Computed values

the gas-phase dissociation Mo(C2H4)(CO)⁺ → Mo(CO)⁺ + C2H4 by ωB97M-V//ωB97X-D3(BJ) (remark: not checked against measurements; a ground state's spin is unsure) → ΔE_diss(0 K) 1.39 eV
unimolecular decomposition of the free TiO cation to O + Ti⁺ by ωB97M-V//ωB97X-D3(BJ) (remark: not checked against measurements; unsure, as CCSD(T) disagrees) → ΔE_diss(0 K) 6.33 eV
gas-phase dissociation MoO2(acac)⁻ → MoO(acac) + O⁻, acac: acetylacetonato by ωB97M-V//ωB97X-D3(BJ) (remark: not checked against measurements; a ground state's spin is unsure) → ΔE_diss(0 K) 6.20 eV
gas-phase dissociation TiCl3(NEt2)⁻ → TiCl3 + NEt2⁻ by ωB97M-V//ωB97X-D3(BJ) (remark: not checked against measurements) → ΔE_diss(0 K) 4.55 eV
gas-phase elimination of atomic fluorine from GeFI3⁺ yielding GeI3⁺ by ωB97M-V//ωB97X-D3(BJ) (remark: not checked against measurements) → ΔE_diss(0 K) 2.90 eV
gas-phase dissociation GeCl2(NMe2)2⁺ → GeCl2(NMe2) + NMe2⁺ by ωB97M-V//ωB97X-D3(BJ) (remark: not checked against measurements; a ground state's spin is unsure; the ion is taken intact, though it has a lower isomer) → ΔE_diss(0 K) 3.78 eV
the gas-phase dissociation C2F5⁻ → CF3CF + F⁻, parent molecule: pentafluoroethyl radical by ωB97M-V//ωB97X-D3(BJ) (remark: not checked against measurements) → ΔE_diss(0 K) 3.32 eV
gas-phase dissociation WO(OMe)⁺ → W(OMe) + O⁺ by ωB97M-V//ωB97X-D3(BJ) (remark: not checked against measurements; a ground state's spin is unsure) → ΔE_diss(0 K) 13.51 eV
the gas-phase dissociation ZnMe(SH)⁺ → ZnMe + SH⁺ by ωB97M-V//ωB97X-D3(BJ) (remark: not checked against measurements) → ΔE_diss(0 K) 4.78 eV
gas-phase dissociation VO(OiPr)3⁻ → V(OiPr)3 + O⁻ by ωB97M-V//ωB97X-D3(BJ) (remark: not checked against measurements) → ΔE_diss(0 K) 6.05 eV
gas-phase dissociation CH2C≡CH⁺ → CH2C + CH⁺, parent molecule: propargyl radical by ωB97M-V//ωB97X-D3(BJ) (remark: not checked against measurements) → ΔE_diss(0 K) 8.68 eV
gas-phase dissociation ZnCl(hmds)⁺ → Zn(hmds)⁺ + Cl, hmds: bis(trimethylsilyl)amido by ωB97M-V//ωB97X-D3(BJ) (remark: not checked against measurements) → ΔE_diss(0 K) 3.64 eV
gas-phase dissociation Te(iPr)F⁺ → Te(iPr) + F⁺ by ωB97M-V//ωB97X-D3(BJ) (remark: not checked against measurements; a structure keeps a stray imaginary mode) → ΔE_diss(0 K) 12.80 eV
gas-phase release of a singly charged fluorine cation from SnF2(OH)2⁺ to form SnF(OH)2 by ωB97M-V//ωB97X-D3(BJ) (remark: not checked against measurements) → ΔE_diss(0 K) 10.50 eV
the gas-phase dissociation GaF3(OMe2)⁻ (in loosely held pieces) → GaF3⁻ + Me2O by ωB97M-V//ωB97X-D3(BJ) (remark: not checked against measurements) → ΔE_diss(0 K) 0.30 eV
gas-phase dissociation HfCpBr3⁻ → HfBr3 + Cp⁻ by ωB97M-V//ωB97X-D3(BJ) (remark: not checked against measurements) → ΔE_diss(0 K) 3.79 eV